Calculated properties

Q: What does ωB97M-V//r²SCAN+rVV10 give for ZrCl$_4$ adsorbate on a bare β-Ga$_2$O$_3$(010) slab (coverage 0.73 per nm², reacted: split into ZrCl3 (on Ga and O) and Cl (on Ga), 1 Zr-Cl bond opened) (remark: not checked against measurements; the surface is metastable, as it has a lower form; other products may be lower)?
A: The E$_{ads}$ for reactive adsorption from the gas phase (negative if exothermic) is -4.60 eV.

Task: estimate the transition-state theory on HSE06-D3(BJ)//r²SCAN+rVV10 result for chlorotrimethylsilane adsorbed on amorphous Si$_3$N$_4$ film surface with NH$_2$ and NH site densities of 4.3 and 4.3 nm⁻², respectively (1.16 nm² cell) (remark: not checked against measurements; one patch of a glass that a learned potential made; the slab has a lower form).
Answer: E$_a$(molecular desorption, 250 °C) in the Arrhenius rate law 0.55 eV, log10 of the first-order rate constant for molecular desorption in s⁻¹ at 150 °C 9.5, log10 of the first-order rate constant for molecular desorption in s⁻¹ at 250 °C 10.8, log10 of the first-order rate constant for molecular desorption in s⁻¹ at 350 °C 11.6 and log10 of the first-order rate constant for molecular desorption in s⁻¹ at 450 °C 12.2

Q: What does harmonic transition-state theory on r²SCAN+rVV10//rev-vdW-DF2 give for the reaction MoCl* + H* → Mo* + HCl* on Mo/Si-terminated tetragonal MoSi2(110) (remark: the same calculation in rev-vdW-DF2 missed its lab check on barriers)?
A: The 300 °C reverse rate constant per site at unit coverages, log10(k/s⁻¹) is 10.5.

Q: What does r²SCAN+rVV10 give for La–Al co-doped polar o-phase ZrO$_2$ (Pca2_1) with La on 3.12% and Al on 3.12% of cation sites, compensated by vacancies on 1.56% of O sites (stress-free, one quasi-random Zr30LaAlO63 cell, uniform polarization reversal through the tetragonal structure)?
A: The transition-state volume per cation is 34.21 Å³ and the calculated band-gap energy (at the transition state) is 4.0 eV.

Task: estimate the optB88-vdW//r²SCAN+rVV10 result for bis(ethylcyclopentadienyl)ruthenium adsorbed on a full inhibitor layer of (dimethylamino)trimethylsilane (bound by SiMe3(NMe2) + H* → SiC3H9* + C2H7N; 2.5 per nm²) on disordered RuO2 layer on Ru(0001), with 3.8 OH per nm² (a model of ruthenium's native oxide) (1.57 nm² cell) (remark: not checked against measurements; its electronic state is in doubt; one patch of a glass that a learned potential made).
Answer: molecular E$_{ads}$, negative for exothermic adsorption -0.94 eV

Task: estimate the DFT (r2SCAN) result for an O atom (of a hydroxyl; neighbours In at 2.13 Å (which has 5 O), In at 2.14 Å (6 O); H at 0.965 Å; 0.96 Å from the defect) at interstitial H (charge +1; as a hydroxyl; nearest metals In at 2.6 Å, In at 2.7 Å, Zn at 3.0 Å, Zn at 3.6 Å and Zn at 3.8 Å) in underdense amorphous InGaZnO$_4$ of density 4.75 g/cm³ (remark: not checked against measurements; a learned potential made the glass; without the cell's charged background, about 0.2 eV higher per unit of positive charge; with the core hole its sign may differ).
Answer: O 1s binding energy shift without final-state effects, relative to the O average in the defect-free film 1.13 eV and defect-induced initial-state shift in the O 1s binding energy of the same atom 1.16 eV

Task: estimate the PBEsol ΔSCF on HSE06 geometries result for an O atom (bonded to 2 Ga at 1.82 to 1.92 Å and 1 In at 2.18 Å; 5.1 Å into the amorphous InGaZnO4 from the interface) in a stack of amorphous SiO$_2$ film on amorphous InGaZnO$_4$ (remark: atoms' shifts narrowly missed their lab check; one small model of the interface).
Answer: O 1s XPS peak shift towards higher binding energy from the average position inside the amorphous InGaZnO$_4$ -0.16 eV, initial-state O 1s core-level shift with respect to the average line position inside the a-InGaZnO$_4$ -0.42 eV and total minus initial-state O 1s core-level shift (both relative to the mean line inside the amorphous InGaZnO$_4$) 0.26 eV

Q: What does CCSD(T)//ωB97X-D3(BJ) give for the gas-phase dissociative ionization e⁻ + Hf(NH2)4 → Hf(NH2)3⁺ + NH2 + 2 e⁻ (remark: not checked against measurements)?
A: The 0 K thermochemical threshold energy is 10.40 eV.

Task: estimate the DFT (r2SCAN) result for Os vacancy in Os2Al3 (I4/mmm) (remark: this method missed its lab check on diffusion in compounds; uses lower magnetic states in which it wasn't relaxed).
Answer: effective E$_f$ of the defect in stoichiometric material at 300 °C 1.86 eV

Task: estimate the DFT (r2SCAN) result for the C54-TiSi$_2$(001)/C (6.8 nm⁻²)/C54-TiSi$_2$(001) junction (listed from the bottom up, close-packed rows parallel, with a the shortest axis and c the longest) (remark: an idealized interface; a lower structure may exist).
Answer: net charge per unit area of the C from Bader analysis -17.9 e/nm²

Task: estimate the HSE06 on r²SCAN+rVV10 geometries result for P42/nmc tetragonal ZrO$_2$, Sc on 6.25% of cation sites, compensating O vacancies on 1.56% of O sites (clamped to the polar phase's (111) plane at -3% biaxial strain, in its own lowest orientation, one quasi-random Zr30Sc2O63 cell) (remark: not checked against measurements; the tetragonal cell is distorted, and is tetragonal only on average).
Answer: calculated band-gap energy (counting any defect levels) 5.4 eV

Task: estimate the DFT-PBEsol result for a 4-atom ruthenium nucleus on the clean monoclinic HfO$_2$(-111) surface (lowest form found, unreacted with the surface) (remark: the same calculation in r2SCAN+rVV10 missed its lab check; rests on an intact structure that is metastable against reacting with the surface).
Answer: binding energy per atom relative to isolated adatoms (positive = bound) 1.47 eV and E$_{detach}$ (one atom to an isolated adatom) 2.28 eV

Task: estimate the r²SCAN+rVV10 result for a surface W atom (bonded to 10 W, and to 2 C of the adsorbate; level with the adsorbate-free surface's top heavy atom; one of 2 alike) beside intact adsorbed 3-hexyne on adsorbate-free W(110) (coverage 0.88 per nm²).
Answer: minimum W–W bond length 2.72 angstrom, longest W–W bond length 3.23 angstrom, length of the shortest tungsten–carbon bond to the adsorbate 2.31 angstrom and longest W–C(ads) bond length 2.32 angstrom

Task: estimate the RPBE//rev-vdW-DF2 result for an adlayer of CO on Ir(111) (1.03 nm² cell).
Answer: integral adsorption energy per adsorbate at 1.0 nm⁻² (negative if bound) -1.80 eV, integral adsorption energy per adsorbate at 3.9 nm⁻² (negative if bound) -1.79 eV, integral adsorption energy per adsorbate at 5.8 nm⁻² (negative if bound) -1.69 eV, integral adsorption energy per adsorbate at 7.8 nm⁻² (negative if bound) -1.58 eV, integral adsorption energy per adsorbate at 9.7 nm⁻² (negative if bound) -1.43 eV and integral adsorption energy per adsorbate at 11.6 nm⁻² (negative if bound) -1.23 eV

Q: What does (RPA+rSE)@PBEsol//r²SCAN+rVV10 give for the reaction Cl(surface) + HF(g) → F(surface) + HCl(g) on (2×1)-reconstructed Si(100) with one Cl on every dimer atom after Cl→F exchange of 0.8 per nm² (1.18 nm² cell) (remark: r2SCAN+rVV10 missed its lab check on metals)?
A: The integral reaction energy at this coverage, averaged from zero coverage is -0.24 eV.

Task: estimate the transition-state theory on optB88-vdW//r²SCAN+rVV10 result for the reaction Hf(OiPr)4 → Hf(OiPr)3* + OiPr* (Hf(OiPr)4 = tetraisopropoxohafnium) at a full inhibitor layer of butanethiol (bound by BuSH → C4H9S* + ½ H2; 5.7 per nm²) on clean ruthenium (0001) surface (1.57 nm² cell, gas at 10 Pa) (remark: not checked against measurements; a surface atom is drawn up, over an unknown barrier; from a constrained structure, not a true saddle; its electronic state is in doubt; with estimated vibrations).
Answer: base-10 logarithm of the unimolecular rate constant from the adsorbed state in s⁻¹ at 250 °C -65.6

Q: What does B2GP-PLYP-D3(BJ)//ωB97X-D3(BJ) give for the electron-induced loss of a singly charged bromine cation from gas-phase RuBr$_2$(CO)$_3$ leaving neutral RuBr(CO)$_3$ and 2 free electrons (remark: not checked against measurements)?
A: The 0 K thermochemical threshold energy is 14.29 eV.

Task: estimate the ωB97M-V/C-PCM//B3LYP-D4 with no outer waters result for the binding of the C$_3$H$_3$N$_2$⁻ anion to [Co(H$_2$O)$_6$]²⁺ yielding [Co(C$_3$H$_4$N$_2$)(OH)(H$_2$O)$_4$]⁺ + H$_2$O in water (ligand, in any protonation state: pyrazole) (remark: the same calculation in ωB97M-V/SMD missed its lab check).
Answer: log K for binding at 25 °C 15.5

Task: estimate the r²SCAN+rVV10 result for a superlattice of alternating rutile TiO$_2$ and HfO$_2$ layers in the (001) orientation (1 and 3 cation planes in turn, stress-free, space group Cmmm, the ideal rutile cell's axes a ≤ b) (remark: not checked against measurements; from finite fields, so perhaps 2-3% low).
Answer: optical relative permittivity parallel to a 4.61, b-axis optical permittivity 4.61 and high-frequency dielectric constant along c 5.22

Task: estimate the scalar-relativistic CCSD(T) result for an isolated pair of neutral P and La atoms (lowest electronic state found, relative to the separate atoms) (remark: not checked against measurements; less sure, as one determinant describes the pair poorly).
Answer: interatomic potential energy U(r) at r = 1.6 Å 11.79 eV

Task: estimate the DFT (r2SCAN) result for GaAs:Ge (F-43m, N_Ge = 3.4×10²⁰ cm⁻³, 1.56% of As sites) (periodic array of neutral dopants, at the undoped r2SCAN lattice, no spin-orbit coupling) (remark: not checked against measurements).
Answer: root-mean-square matrix element for hole scattering by dopants, multiplied by the cell volume, at wavevector transfer 0.48 Å⁻¹ and 0.20 eV from the band edge 67 eV Å³

Q: What does BEEF-vdW on rescaled rev-vdW-DF2 geometries give for Mg-substituted Nb(110) (one host atom replaced in the top layer) (remark: the same calculation in rev-vdW-DF2 missed its lab check on pure metals)?
A: The formation energy of substitutional Mg on the Nb site (referenced to the elemental solids) is -0.15 eV and the segregation energy relative to the equivalent site 4.6 Å below the surface (negative if this site is favored) is -0.96 eV.

Q: What does rev-vdW-DF2//r²SCAN+rVV10 give for MoCl5 adsorbed on a full inhibitor layer of butanethiol (bound by BuSH + OH* → C4H9S* + H2O; 2.7 per nm²), less one molecule per cell, on amorphous TiO2 with 4.1 OH per nm² (1.46 nm² cell) (remark: not checked against measurements; one patch of a glass that a learned potential made)?
A: The molecular E$_{ads}$, negative for exothermic adsorption is -1.64 eV.

Task: estimate the HSE06 on r²SCAN+rVV10 geometries result for P42/nmc tetragonal HfO$_2$, Sr on 3.12% of cation sites, compensating O vacancies on 1.56% of O sites (stress-free, one quasi-random Hf31SrO63 cell) (remark: not checked against measurements; the tetragonal cell is distorted, and is tetragonal only on average).
Answer: ΔE$_{HOMO}$ relative to the polar Pca2_1 phase, aligned at the anions 0.10 eV and CBM position referenced to the CBM of the polar Pca21 phase, using anion alignment 0.74 eV

Task: estimate the HSE06 on r²SCAN geometries result for an O atom (neighbours Zn at 1.96 Å (which has 4 O), Zn at 1.99 Å (5 O), Zn at 2.00 Å (4 O), In at 2.34 Å (6 O); 3.44 Å from the defect) at an O vacancy (charge +1; the missing O was bonded to 2 In and 2 Zn; nearest metals Zn at 1.8 Å, Zn at 2.3 Å, In at 2.4 Å, In at 2.6 Å and Zn at 2.8 Å) in amorphous In-Zn-O with In:Zn = 1:3 (remark: a learned potential made the glass; it may ionize in a larger cell; this form is never the stable one in HSE06).
Answer: s-projected atomic spin population (PAW sphere) 0.006 electrons and atomic p spin population (PAW sphere) 0.040 electrons

Q: What does HSE06 ΔSCF on r²SCAN+rVV10 geometries give for a C atom (bonded to 3 H and Al; one of 3 alike) of intact adsorbed AlMe3 on OH-terminated α-quartz SiO$_2$(0001) with 9.7 OH nm⁻² as geminal silanols (coverage 0.70 per nm²) (remark: its lab check passed, but had no case like this)?
A: The C 1s core-level binding energy (CLBE, from the surface's pre-adsorption vacuum level, aligned to one measured peak) is 288.32 eV.

Task: estimate the ωB97M-V//ωB97X-D3(BJ) result for the gas-phase dipolar dissociation e⁻ + Pb(OH) → Pb⁺ + OH⁻ + e⁻ (remark: not checked against measurements).
Answer: 0 K thermochemical threshold energy 8.05 eV

Task: estimate the ωB97M-V//ωB97X-D3(BJ) result for the unimolecular decomposition of BiBr⁻ to Bi and Br⁻ in vacuum (remark: not checked against measurements).
Answer: 0 K dissociation energy 1.16 eV

Q: What does DFT (r2SCAN) give for (Gd, Nb) co-doped monoclinic HfO$_2$ (P21/c) with 6.25% Gd and 6.25% Nb on the cation sites (stress-free, one quasi-random Hf28Gd2Nb2O64 cell) (remark: not checked against measurements)?
A: The pseudocubic lattice parameter, shortest axis is 5.129 angstrom, the intermediate pseudocubic lattice parameter is 5.199 angstrom and the longest pseudocubic lattice constant is 5.310 angstrom.

Q: What does PBE0-D3(BJ)//ωB97X-D3(BJ) give for the gas-phase dissociation BMe(OH)2 → B(OH)2 + CH3 (remark: not checked against measurements)?
A: The dissociation energy at 0 K is 4.37 eV.

Q: What does r²SCAN+rVV10 give for clean alpha-phase Al$_2$O$_3$(0001) substrate after CHF$_3$ adsorption (coverage 0.73 per nm², intact)?
A: The minimum F-Al distance between adsorbate F and surface Al is 1.94 angstrom, the largest Δd(C-F) on adsorption is 0.118 angstrom and the largest Δd(C-H) on adsorption is 0.002 angstrom.

Q: What does rev-vdW-DF2 give for SiCl3N(CH3)2 adsorbed on Si-terminated TiSi(210) (axes b < c < a) (remark: this method missed its lab check)?
A: The adsorbate binding energy (negative = attractive) is -0.88 eV and the formation energy against CH$_4$(g), NH$_3$(g), SiH$_4$(g), HCl(g) and H$_2$(g) is -1.97 eV.